First-principles data

Task: estimate the PBEsol+D3(BJ) result for the trigonal AlGaInAs3 (11-20) surface (P3m1) (slab thickness = 8.2 Å).
Answer: calculated Eg^dir 1.327 eV

Q: What does GGA-PBEsol give for Re replacing Ta in D022 tantalum trialuminide (1 of 9 replaced)?
A: The substitutional energy is 0.93 eV.

Q: What does HSEsol give for a neutral I vacancy in tetragonal TcCs2Br4I2 (I4/mmm) (supercell size: 36 atoms) (remark: doubtful: the run may have ended in a false, metastable or unconverged electronic or spin state)?
A: The density of states within about 0.4 eV of the Fermi energy is 0.473 states/eV per atom.

Q: What does WC give for a neutral Ga vacancy (site 1 of 3) in tetragonal Al3Ga4ZnSr2 (P-4m2) (supercell size: 30 atoms)?
A: The density of states within about 0.4 eV of the Fermi energy is 0.296 states/eV per atom.